[r2SCAN-L] InAl3GaBP6 (Cm, no. 8) (remark: doubtful: it includes the strain energy of another functional's geometry): energy of mixing from InGa4BP6 and InAl4BP6 in the Cm structure = 1.291 meV/atom
[HSE06] InAlGa3BP6 (Cm, no. 8): energy of mixing from InGa4BP6 and InAl4BP6 in the Cm structure = -0.952 meV/atom